First-principles data

* ScPb$_2$ (P6$_2$22), (20$\bar{2}$1)-oriented surface: r2SCAN meta-GGA work function 3.88 eV
* Mo$_6$ZnP (Pm$\bar{3}$), (221)-oriented surface: r2SCAN meta-GGA work function 4.08 eV
* Nb$_3$Bi (P4/nmm), (001)-oriented surface: r2SCAN meta-GGA work function 4.06 eV
* NiGa4 (I4/mmm), (105) surface, no spin: r2SCAN meta-GGA work function 4.21 eV
* NaBa$_2$Y$_3$Ag$_3$Te$_9$ (Cmcm), (010)-oriented surface: DFT (PBEsol) work function 3.32 eV
* PtTi8As4Te8 (R-3m), (0001) surface: r2SCAN meta-GGA work function 4.89 eV
* YNi$_4$Sn (Cmmm), (201)-oriented surface, spin-restricted: r2SCAN meta-GGA work function 4.13 eV
* Zr$_2$NbSi$_2$ (P4/mbm), (310)-oriented surface: r2SCAN meta-GGA work function 4.03 eV
* Pt$_3$PbSb$_2$ (Cmcm), (130)-oriented surface: r2SCAN meta-GGA work function 4.46 eV
* orthorhombic copper germanide, (101)-oriented surface: r2SCAN meta-GGA work function 4.56 eV [lab value: Cu3Ge (ε1 (orthorhombic), Pmmn): work function = 4.47 eV (film, epitaxial on c-plane sapphire, twinned, average over surface, KPFM)]
* Sc$_6$Nb$_3$C$_8$ (P$\bar{3}$1m), (2$\bar{1}$$\bar{1}$2)-oriented surface: r2SCAN meta-GGA work function 3.88 eV
* titanium monosilicide (P2$_1$3), (100)-oriented surface: r2SCAN meta-GGA work function 3.60 eV
* Ca$_2$Th$_3$Ge$_3$ (P6$_3$/mcm), (0001)-oriented surface: DFT (PBEsol) work function 2.41 eV
* Pb$_4$LaTe$_5$ (I4/mmm), (110)-oriented surface: r2SCAN meta-GGA work function 3.11 eV
* FeAl$_2$Si (P6$_3$/mmc), (10$\bar{1}$0)-oriented surface, spin-restricted: r2SCAN meta-GGA work function 4.35 eV
* Rh$_2$FeIn (Fm$\bar{3}$m), (221)-oriented surface: r2SCAN meta-GGA work function 4.32 eV
* MgNiIrIn (F$\bar{4}$3m), (110)-oriented surface, spin-restricted: DFT (PBEsol) work function 4.46 eV
* TaPd2 (Cmcm), (010) surface: r2SCAN meta-GGA work function 4.86 eV
* CaLa$_4$O$_2$N$_3$ (R$\bar{3}$m), (0001)-oriented surface: r2SCAN+rVV10 work function 2.97 eV
* CdAlO$_2$ (R$\bar{3}$m), (01$\bar{1}$5)-oriented surface: r2SCAN+U work function 4.30 eV
* KLaTh$_2$Te$_4$ (R$\bar{3}$m), (01$\bar{1}$8)-oriented surface: r2SCAN meta-GGA work function 2.72 eV
* MnSi2 (Cmce), (101) surface: r2SCAN meta-GGA work function 4.88 eV
* Co3Al4 (R-3m), (11-20) surface: r2SCAN meta-GGA work function 4.67 eV
* KHf$_2$S$_4$ (P2$_1$/m), (201)-oriented surface: DFT (PBEsol) work function 3.67 eV